Computed values

CaCdPH in P63mc, (11-20) surface, 6.3 Å film / HISS / EA: 2.9 eV
LaLi3As2 (10-10) surface in No. 164, 11.2 Å thick layer / PBEsol / EA: 3.6 eV
AgBO2 (001) surface in No. 15, 7.6 Å thick layer / r2SCAN / EA: 4.1 eV
ordered Sn0.4Ge0.6Se0.4Te0.6 (11-20) surface in No. 160, 4.2 Å thick layer / rMS-RPBEl / EA: 3.8 eV
AgRbF2 (11-20) surface in No. 166, 12.3 Å thick layer / PBEsol / EA: 2.3 eV
RbIO2F2 (100) surface in No. 29, 8.4 Å thick layer / r2SCAN+rVV10 / EA: 2.1 eV
Ca4N2ClI in R-3m, (11-20) surface, 5.5 Å film / r2SCAN / EA: 2.1 eV
SnCdS2 (11-20) surface in No. 186, 4.0 Å thick layer / HSE06 / EA: 3.0 eV
ordered PtS1.5Se0.5, Te_S (site 1 of 3) in a sheet, x_Te = 8.33% / r2SCAN (remark: doubtful) / EA: 4.4 eV
Sn4CdSe5 (110) surface in No. 87, 13.2 Å thick layer / TM / EA: 3.7 eV
M'-TaGdO4 (010) surface, 10.9 Å thick layer / HISS (remark: doubtful: the k-points may have missed a band edge, or a crossing of bands) / EA: 2.7 eV
LuFrSe2 (11-20) surface in No. 166, 8.2 Å thick layer / r2SCAN / EA: 1.9 eV
LuLiTe2 (11-20) surface in No. 166, 10.5 Å thick layer / MS-PBEl / EA: 3.5 eV
PdGdKO3 (100) surface in No. 12, 18.8 Å thick layer / PBEsol / EA: 2.7 eV
BaTeSe2 in C2/c, (001) surface, 3.6 Å film / r2SCAN / EA: 3.2 eV
ordered AuBr0.5I0.5 in No. 101, 2D form, 2 ML / r2SCAN (remark: doubtful) / EA: 3.0 eV
ordered Rb0.5Li0.5Cl (100) surface in No. 129, 11.8 Å thick layer / v2-sregTM / EA: 1.4 eV
double perovskite YSr2SbO6 (010) surface, 5.9 Å thick layer / SG4 / EA: 2.3 eV
ordered Cs0.5Rb0.5YSe2 (11-20) surface in No. 187, 6.3 Å thick layer / PBEsol / EA: 2.5 eV
ZnCd2SeTe2 (010) surface in No. 36, 11.4 Å thick layer / WC / EA: 4.1 eV
lithium azide (LiN3), (010) slab, 6.6 Å thick layer / HISS / EA: 1.1 eV
Sn2Se3 (010) surface in No. 62, 4.0 Å thick layer / HSE03 / EA: 3.5 eV
ZrCaP2 (11-20) surface in No. 160, 5.7 Å thick layer / r2SCAN / EA: 3.8 eV
TlCuHfS3 in Cmcm, (110) surface, 3.5 Å film / PBEsol / EA: 4.3 eV
CdGaSbTe in R3m, (11-20) surface, 6.6 Å film / TASK / EA: 3.9 eV
KMnVF6 in P312, (11-20) surface, 5.5 Å film / PBEsol / EA: 3.0 eV
Ga3NP2 in I-4m2, (100) surface, 5.5 Å film / HSEsol / EA: 4.6 eV
Li2NaSb (110) surface in No. 225, 16.7 Å thick layer / r2SCAN+rVV10 / EA: 2.7 eV
Sn2CdI6 in No. 12, 2D form, 2 ML / r2SCAN+D3(BJ)-ATM / EA: 3.7 eV
ScPbIO6 in P312, (11-20) surface, 8.1 Å film / r2SCAN / EA: 5.0 eV
Cs2SiH6 in P-3m1, (11-20) surface, 11.5 Å film / LDA / EA: 2.2 eV
TiMgN2 (10-10) surface in No. 166, 3.5 Å thick layer / HSE06 / EA: 2.7 eV